Computed values

1. Ti3Cu2AgS8 (space group R-3m): PET-MAD-S 1.6 (machine-learned potential) bulk modulus B0 88 GPa
2. intermetallic Pd5Zn6 (space group C2/m): DFT (PBEsol) (remark: doubtful: it relaxed to a cell whose proportions differ from the given one's by over 8%) bulk modulus B0 140 GPa